Calculated properties

orthorhombic MnCu$_2$YSr$_2$O$_7$ (Ima2, #46); r2SCAN+U and PBEsol+U; C44 69.5 GPa; C55 51.4 GPa; C66 51.1 GPa
orthorhombic MnMg$_2$Se$_3$ (Imm2, #44); HSE06; ion-clamped dielectric constant 4.58; refr. index 2.14; birefringence magnitude 0.012; sub-bandgap reflectance 0.132; electronic polarizability 20.0 Å³ per formula unit
Ba2ZrSe4 (I4/mmm); r2SCAN and r2SCAN+rVV10; static k value 49.1
tetragonal AlLaSrO$_4$ (I4mm, #107), T/K = 600; r2SCAN; frequency ω at which the normalized cumulative κ$_L$ of 100 nm grains reaches 50% 105 cm^-1; frequency ω at which the normalized cumulative κ$_L$ of 100 nm grains reaches 90% 488 cm^-1
orthorhombic MgCaBaAsP (Cmc2$_1$, #36); r2SCAN+rVV10 and r2SCAN; C44 25.2 GPa; C55 36.3 GPa; C66 45.8 GPa
C11b PdTi$_2$; r2SCAN; unscreened plasma energy ħω_pl 4.6 eV; RMS Fermi speed 0.48 ×10⁶ m/s; ω$_{log}$ 16 meV; ħω̄_2 21 meV; Eliashberg function moment 2∫ω α²F(ω) dω 130 meV²; phonon energy at which the cumulative electron-phonon coupling λ(ω) reaches half its total 13 meV
tetragonal SnIn$_2$S (I$\bar{4}$2d, #122), conduction electrons; r2SCAN+SOC (remark: The undoped crystal's own electrons and holes change the coefficient by 10 μV/K or more up to 10¹⁸ per cm³ at 300 K, up to 10¹⁸ at 600 K and up to 10¹⁹ at 900 K, and the second set's often at heavier doping and lower temperature too. Those values hang on the gap, and on giving electrons and holes the same relaxation time. r2SCAN can close a real gap. HSE06 gives these bands a gap of 0.25 eV); Seebeck coefficient α for a doping density of 1e+18/cm³ at 600 K -69 μV/K; Seebeck coefficient α for a doping density of 1e+19/cm³ at 600 K -70 μV/K
monoclinic Sc$_2$Se$_3$ (C2/m, #12); r2SCAN (remark: without LO-TO splitting); highest optical phonon frequency at Γ 304 cm^-1
monoclinic CoZnP$_2$O$_7$ (P2$_1$/c, #14); r2SCAN+U; vibrational Helmholtz free energy at 50 K 90 meV atom⁻¹; vibrational Helmholtz free energy at 100 K 89 meV atom⁻¹; vibrational Helmholtz free energy at 200 K 81 meV atom⁻¹; vibrational Helmholtz free energy at 298 K 67 meV atom⁻¹; vibrational Helmholtz free energy at 600 K -7 meV atom⁻¹; vibrational Helmholtz free energy at 1000 K -157 meV atom⁻¹
monoclinic V$_2$MnSe$_2$S$_2$ (C2/m, #12), T/K = 300; r2SCAN; frequency ω at which the normalized cumulative κ$_L$ of 100 nm grains reaches 50% 74 cm^-1; frequency ω at which the normalized cumulative κ$_L$ of 100 nm grains reaches 90% 212 cm^-1
orthorhombic VAg$_3$Se$_2$S$_2$ (Cmm2, #35); r2SCAN+rVV10 and r2SCAN (remark: signs depend on the cell's orientation); piezoelectric tensor component e$_{15}$ 0.08 C/m2; piezoelectric tensor component e$_{24}$ -0.09 C/m2; piezoelectric tensor component e$_{31}$ 0.08 C/m2; piezoelectric tensor component e$_{32}$ -0.06 C/m2; piezoelectric tensor component e$_{33}$ 0.00 C/m2
orthorhombic Al$_3$Te$_3$I (Pnma, #62); r2SCAN+rVV10; max. phonon frequency 432 cm^-1; average phonon frequency ⟨ω⟩ 171 cm^-1; T$_D$ derived from the average phonon frequency 329 K; maximum phonon gap 59 cm^-1; energy of zero-point lattice vibrations 31.9 meV atom⁻¹; specific heat c$_v$ at 298 K 0.273 J/g·K
trigonal PtRhSb$_2$ (P$\bar{3}$m1, #164); r2SCAN; ρ$_a$(300 K) 19 μΩ cm; resistivity parallel to c at 300 K 27 μΩ cm
chalcopyrite AlCuSe$_2$; r2SCAN; directionally averaged linear thermal expansion coefficient α$_L$ at 100 K 4.6 ppm/°C; directionally averaged linear thermal expansion coefficient α$_L$ at 200 K 7.8 ppm/°C; directionally averaged linear thermal expansion coefficient α$_L$ at 300 K 8.8 ppm/°C; directionally averaged linear thermal expansion coefficient α$_L$ at 400 K 9.2 ppm/°C; directionally averaged linear thermal expansion coefficient α$_L$ at 500 K 9.4 ppm/°C; directionally averaged linear thermal expansion coefficient α$_L$ at 700 K 9.6 ppm/°C
Na2PtC2 (P-3m1); r2SCAN+SOC (remark: The undoped crystal's own electrons and holes change the coefficient by 10 μV/K or more up to 10¹⁹ per cm³ at 300 K, up to 10²⁰ at 600 K and up to 10²⁰ at 900 K, and the second set's often at heavier doping and lower temperature too. Those values, of which some even have their sign reversed, hang on the gap, and on giving electrons and holes the same relaxation time. r2SCAN usually makes a gap too narrow. HSE06 gives these bands a gap of 0.62 eV); ratio of a-axis electrical conductivity to relaxation time at 300 K without doping 0.089 ×10¹⁸ per Ω m s; ratio of a-axis electrical conductivity to relaxation time at 600 K without doping 1.1 ×10¹⁸ per Ω m s; ratio of a-axis electrical conductivity to relaxation time at 900 K without doping 3.2 ×10¹⁸ per Ω m s; σ$_{cc}$/τ at zero doping and T = 300 K 0.57 ×10¹⁸ per Ω m s; σ$_{cc}$/τ at zero doping and T = 600 K 7.1 ×10¹⁸ per Ω m s; σ$_{cc}$/τ at zero doping and T = 900 K 20 ×10¹⁸ per Ω m s
monoclinic ZrHfCa$_2$O$_6$ (P2$_1$/c, #14); r2SCAN; main Raman peak position 440 cm^-1; area fraction of the most intense Raman line in per cent 16; differential Raman cross section per unit volume of the strongest line 36 ×10⁻⁹ per cm per sr; Raman scattering efficiency dS/dΩ summed over all modes 230 ×10⁻⁹ per cm per sr; Tr(ε$_∞$)/3 4.17
tetragonal ZrCrSbO$_6$ (P4$_2$nm, #102); r2SCAN+U; one-dimensional r.m.s. amplitude of vibration of chromium atoms at 0 K 0.036 Å; one-dimensional r.m.s. amplitude of vibration of zirconium atoms at 0 K 0.033 Å; one-dimensional r.m.s. amplitude of vibration of antimony atoms at 0 K 0.028 Å; one-dimensional r.m.s. amplitude of vibration of oxygen atoms at 0 K 0.053 Å
trigonal CrZnKF$_6$ (P$\bar{3}$1c, #163), T/K = 300; r2SCAN+U; median heat-carrier MFP 9.0 nm; median group speed of heat-conducting phonon modes 2.1 km s⁻¹; median τ of heat-carrying phonons 4.4 ps
tetragonal PrB$_2$C$_2$ (P4/mbm, #127); r2SCAN; shortest B–C bond length 1.53 Å; shortest Pr–C bond length 2.81 Å
Bi2ZnF12 (P-1); r2SCAN+rVV10; F a-axis RMS displacement at 298 K 0.135 Å; √⟨u_b²⟩ of F at 298 K 0.136 Å; u$_{rms}$ of F along c at 298 K 0.141 Å
orthorhombic CdCu$_2$SiSe$_4$ (Pmn2$_1$, #31); r2SCAN; Si a-axis RMS displacement at 298 K 0.094 Å; √⟨u_b²⟩ of Si at 298 K 0.094 Å; u$_{rms}$ of Si along c at 298 K 0.091 Å; Se a-axis RMS displacement at 298 K 0.105 Å; √⟨u_b²⟩ of Se at 298 K 0.105 Å; u$_{rms}$ of Se along c at 298 K 0.100 Å
cubic In$_8$As$_7$P (F$\bar{4}$3m, #216), p-type carriers; r2SCAN+SOC (remark: The undoped crystal's own electrons and holes change the coefficient by 10 μV/K or more up to 10¹⁸ per cm³ at 300 K, up to 10¹⁹ at 600 K and up to 10¹⁹ at 900 K, and the second set's often at heavier doping and lower temperature too. Those values, of which some even have their sign reversed, hang on the gap, and on giving electrons and holes the same relaxation time. r2SCAN usually makes a gap too narrow. HSE06 gives these bands a gap of 0.47 eV); highest power factor normalised by the relaxation time at 300 K 8.2 ×10¹⁰ W/(m K² s); highest power factor normalised by the relaxation time at 600 K 27 ×10¹⁰ W/(m K² s); highest power factor normalised by the relaxation time at 900 K 48 ×10¹⁰ W/(m K² s)
sulvanite-type TaCu$_3$Te$_4$, p-type carriers; r2SCAN+SOC (remark: The undoped crystal's own electrons and holes change the coefficient by 10 μV/K or more up to 10¹⁸ per cm³ at 900 K, and the second set's often at heavier doping and lower temperature too. Those values hang on the gap, and on giving electrons and holes the same relaxation time. r2SCAN usually makes a gap too narrow. HSE06 gives these bands a gap of 1.58 eV); maximum power factor divided by relaxation time at 300 K with a Seebeck coefficient magnitude of at least 100 μV/K 5.5 ×10¹⁰ W/(m K² s); maximum power factor divided by relaxation time at 600 K with a Seebeck coefficient magnitude of at least 100 μV/K 22 ×10¹⁰ W/(m K² s)
triclinic La$_2$Si$_2$O$_7$ (P1, #1); r2SCAN; ion-clamped dielectric constant 3.42; ionic dielectric constant 9.91; refr. index 1.85; birefringence magnitude 0.033; sub-bandgap reflectance 0.089; electronic polarizability 15.7 Å³ per formula unit [observed: La2Si2O7 (phase not stated): refractive index 1.752 (at 589 nm, least principal value)]
ZnGeTeO6 (P312); r2SCAN; average phonon frequency of the Zn atoms 139 cm^-1; average phonon frequency of the Ge atoms 284 cm^-1; average phonon frequency of the Te atoms 262 cm^-1; average phonon frequency of the O atoms 498 cm^-1
La2CrSbO7 (Imma), at 600 K; r2SCAN+U; lattice contribution to the thermal conductivity parallel to a 2.0 W/m-K; lattice contribution to the b-axis thermal conductivity 2.5 W/m-K; lattice thermal conductivity along the c axis 2.3 W/m-K
rhombohedral Ru$_3$Ti$_2$As$_2$ (R3m, #160), p-type carriers; r2SCAN+SOC (remark: The undoped crystal's own electrons and holes change the coefficient by 10 μV/K or more up to 10¹⁸ per cm³ at 600 K and up to 10¹⁹ at 900 K, and the second set's often at heavier doping and lower temperature too. Those values hang on the gap, and on giving electrons and holes the same relaxation time. r2SCAN usually makes a gap too narrow. HSE06 gives these bands a gap of 0.86 eV); Seebeck coefficient α for a doping density of 1e+18/cm³ at 900 K 165 μV/K; Seebeck coefficient α for a doping density of 1e+19/cm³ at 900 K 273 μV/K; Seebeck coefficient α for a doping density of 1e+20/cm³ at 900 K 258 μV/K; Seebeck coefficient α for a doping density of 1e+21/cm³ at 900 K 111 μV/K
orthorhombic GaBiSr$_2$Se$_5$ (Cmc2$_1$, #36); r2SCAN+rVV10; max. phonon frequency 284 cm^-1; highest zone-centre LO frequency 284 cm^-1; average phonon frequency ⟨ω⟩ 123 cm^-1; T$_D$ derived from the average phonon frequency 236 K; maximum phonon gap 20 cm^-1; energy of zero-point lattice vibrations 22.9 meV atom⁻¹
MnP-type PdGe (Pnma, #62); r2SCAN; unscreened plasma energy ħω_pl 5.2 eV; RMS Fermi speed 0.80 ×10⁶ m/s; ω$_{log}$ 13 meV; ħω̄_2 15 meV; Eliashberg function moment 2∫ω α²F(ω) dω 75 meV²; phonon energy at which the cumulative electron-phonon coupling λ(ω) reaches half its total 13 meV
KMo3S3 (P63/m), holes; HSE06+SOC; Seebeck coefficient α for a doping density of 1e+18/cm³ at 600 K -2 μV/K; Seebeck coefficient α for a doping density of 1e+19/cm³ at 600 K 0 μV/K; Seebeck coefficient α for a doping density of 1e+20/cm³ at 600 K 8 μV/K
rhombohedral Ca$_2$TeSe (R$\bar{3}$m, #166), T/K = 300; r2SCAN+rVV10; frequency ω at which the normalized cumulative κ$_L$ reaches 50% 56 cm^-1; frequency ω at which the normalized cumulative κ$_L$ reaches 90% 122 cm^-1
orthorhombic Ta$_2$Sr$_2$O$_7$ (Cmc2$_1$, #36); r2SCAN; frequency of the strongest IR mode 184 cm^-1; band strength A of the most intense IR absorption 2664 km/mol; total IR intensity 14471 km/mol; wavenumber of the highest-lying longitudinal polar phonon 879 cm^-1